Simulation summary

DFT-PBEsol gives zinc-blende CuCl [F-43m] a birefringence (extraordinary less ordinary index) of 0.000. DFT-r2SCAN predicts that zinc-blende indium(III) phosphide [F-43m] has a birefringence (extraordinary less ordinary index) of 0.000. DFT-PBEsol predicts that rhombohedral Al2O3 (aluminium oxide) [R-3] (+2% strain along [0001], no Poisson relaxation) (remark: doubtful) has a birefringence (extraordinary less ordinary index) of -0.034. As measured, unstrained Al2O3 (corundum, R-3c) has a size of the birefringence of 0.008 (ruby and sapphire varieties). DFT-PBEsol gives tetragonal BHfN2Cl [I-4m2] (remark: doubtful) a birefringence (extraordinary less ordinary index) of 0.038. PBE+D3(BJ) predicts that tetragonal LiH2N [P42/ncm] (remark: doubtful) has a birefringence (extraordinary less ordinary index) of -0.046. DFT-PBE predicts that trigonal BaSb2O6 (barium metaantimonate) [P-31m] (remark: doubtful) has a birefringence (extraordinary less ordinary index) of -0.159. DFT-r2SCAN gives rhombohedral ZnMgO2 [R3m] (remark: doubtful: two programs disagree under PBEsol) a birefringence (extraordinary less ordinary index) of -0.031. DFT-PBEsol gives B3 aluminium antimonide a birefringence (extraordinary less ordinary index) of 0.000. DFT-PBE predicts that rhombohedral ZrLi2TeO6 [R3] ((0001) plane strained biaxially by -0.8%) (remark: doubtful) has a birefringence (extraordinary less ordinary index) of 0.063. DFT-PBE gives BiScO3 [Pm-3m] (at 5 GPa) a birefringence (extraordinary less ordinary index) of 0.000.